DFT results

## pristine (10-10) facet of hexagonal wurtzite ZnO, etch step *OH + *OH → *O + H2O(g) (H2O forming from OH and a neighbouring OH; once the site has reacted with 2 HBr), 1.34 nm² surface cell
r2SCAN+rVV10 results
O-H distance at the transition state (a bond that the reaction forms): 1.15 Å
oxygen–hydrogen separation in the transition state for the bond that breaks: 1.35 Å
O-Zn distance at the transition state (a bond that the reaction breaks, shortest of 3): 2.18 Å
O-Zn distance at the transition state (a bond that the reaction breaks, longest of 3): 2.96 Å
lower limit on the imaginary-mode frequency ν<sub>i</sub> at the saddle point: 700 cm^-1